DFT results

Calculations on MgZnO2 in R-3m with DFT (PBEsol) yield an energy relative to the C2/m structure of 3.51 meV/atom.